Calculated properties

formula & symmetry & system & functional & quadrupole coupling eQVzz/h of ¹⁴N [MHz] & net spin on the atom (in its Voronoi cell) [electrons] \\
\hline
wurtzite AlN & P63mc & Mo on Al's site, charge +1, spin 1, about C3v symmetry, nucleus: N with 4 Al at 1.87 to 1.90 Å, 4.27 Å from the atom with the most spin, mean of 6 alike & r2SCAN on HSE06 geometries & -0.08 & 0.002 \\